First-principles data

PBEsol ΔSCF on r2SCAN+rVV10 geometries gives a C atom (in C9H24N3Zr; bonded to 3 H and C; one of 3 alike) of the adsorbed product of the step O-H* + Zr(NEtMe)4 → O-Zr(NEtMe)3* + HNEtMe on α-cristobalite SiO2(101) with 4.9 single silanols per nm² (coverage 0.61 per nm²) (remark: not checked against measurements; the product may have lower forms) a core-level C 1s binding-energy shift (relative to C bonded to 3 H and C in gaseous Zr(NEtMe)4) of -0.02 eV.